Q: What does PBE0 give for SnPb3Se2Te2 (Fmm2) (remark: doubtful: it includes the strain energy of another functional's geometry)?
A: The energy relative to the composition-weighted average of Pb2SeTe and Sn2SeTe in their Pmm2 forms is -9.059 meV per atom.

Task: estimate the DFT (r2SCAN) result for SnPbSeTe (C2).
Answer: energy relative to the composition-weighted average of Pb2SeTe and Sn2SeTe in their Pmm2 forms 0.859 meV per atom